Simulation summary

We ran PET-OMAD-S (machine-learned potential) on the (010) surface of WRh2 in Pnma (6.5 Å film) and found that its surface energy is 2.66 J/m². We ran SevenNet-0 (machine-learned potential) on the Ni2SeTe2 (001) surface in P-1 (14.9 Å film) and found that its surface energy is 0.09 J/m². We ran DFT (PBEsol) on the Hg3STe2 (100) surface in I-4m2 (8.9 Å film) and found that its surface energy is 0.16 J/m². When the Ba3Pd2Ge4 (110) surface in C2/m (11.9 Å film) is calculated with hybrid DFT (HSE06) (remark: doubtful: it includes the strain energy of another functional's geometry), the surface energy is 0.71 J/m². When the SrPt2Si (11-20) surface in P6222 (10.3 Å film) is calculated with hybrid DFT (HSE06) (remark: doubtful: it includes the strain energy of another functional's geometry), the surface energy is 1.34 J/m². When the V4WRu (100) surface in Cmmm (4.2 Å film) is calculated with MACE-MPA-0 (machine-learned potential), the surface energy is 2.45 J/m². We ran hybrid DFT (HSE06) on the (110) surface of Pt5Pd in P4/mmm (7.8 Å film) (remark: doubtful: it includes the strain energy of another functional's geometry) and found that its surface energy is 1.88 J/m². When the Ti2In2N (11-20) surface in R-3m (7.8 Å film) is calculated with hybrid DFT (HSE06) (remark: doubtful: it includes the strain energy of another functional's geometry), the surface energy is 1.30 J/m².